DFT results

| Crystal | System | Functional | Remark | Mean nearest-neighbor distance of As [Å] | Displacement of As from the lattice site [Å] | Mean nearest-neighbor distance of the replaced atom in the undoped host [Å] |
|---|---|---|---|---|---|---|
| CdTe (F-43m) at a substitutional As doping level of 9.0×10²⁰ cm⁻³ (Te-site dopant fraction x = 6.25%) | periodic array of neutral dopants, at the undoped r2SCAN+rVV10 lattice, site symmetry -43m | r2SCAN meta-GGA | not checked against measurements | 2.592 | 0.00 | 2.822 |